Simulation summary

According to WC, ThAu2 [P6/mmm] has a near-Fermi-level density of states (DOS, window half-width ≈ 0.2 eV) of 0.622 states/eV per atom and a Fermi-surface average of vF of 4.793 10⁵ m/s.
According to PBE+D3(BJ), tin disulfide [P6_3/mmc] (remark: doubtful) has a near-Fermi-level density of states (DOS, window half-width ≈ 0.2 eV) of 0.141 states/eV per atom.
According to LDA+SOC, alpha-diplatinum silicide ((110) biaxial strain, ε = +3.6%) has a near-Fermi-level density of states (DOS, window half-width ≈ 0.2 eV) of 0.276 states/eV per atom and a Fermi-surface average of vF of 9.357 10⁵ m/s.
According to DFT-PBE, Ti3GeS4O [P-6m2] has a near-Fermi-level density of states (DOS, window half-width ≈ 0.2 eV) of 0.694 states/eV per atom.